Simulation summary

Pt3PdSi2 (platinum palladium silicide) (C222) | GGA-PBE | unit cell dimension a 5.619 angstrom | length of lattice vector b 6.002 angstrom | unit-cell parameter c 5.609 angstrom
Fe-Co-Ni compound Fe3CoNi2 (Pmmm) | PET-OMat-S (machine-learned potential) | lowest zone-center optical phonon frequency (negative if imaginary) 80.14 1/cm
Al2Ga3As4Sb (Cm), Si at the Ga position (SiGa) (site 3 of 3), 1 in 9 | GGA-PBE (remark: doubtful: it includes the strain energy of another functional's geometry) | substitution energy 1.2 eV
2H-SiC (P6_3mc), neutral interstitial Li atom (Li(i)), under -0.75% of biaxial strain in the (0001) plane, 48-atom cell, Si-rich | PET-OMat-S (machine-learned potential) | formation enthalpy 1.5 eV
AlBNP (P3m1), neutral B vacancy, 36-atom cell, from the pure elements | PET-OMat-S+D3(BJ) (machine-learned potential) | formation enthalpy 2.8 eV
ZnGePAs (R3m), (11-20) face, 8.0 Å film | GGA-PBEsol | E_vac − E_CBM 4.7 eV
Al8N2As4SbP (Fmm2) | GGA-PBEsol | hole eff. mass (directional harmonic avg.) 0.261 m_0 | alloy formation enthalpy from the Pmm2 parent compounds Al4NAs2Sb and Al4NAs2P 4.915 meV/atom
ScAl2P3 (scandium aluminum phosphide) (P-6m2), C at the P position (CP) (next to 6 Al), 1 in 12 | GGA-PBE | unit cell dimension a 3.573 angstrom | unit-cell parameter c 8.976 angstrom | avg. dopant–NN distance (6 neighbors) 2.250 angstrom | relative change in volume per atom -3.600 %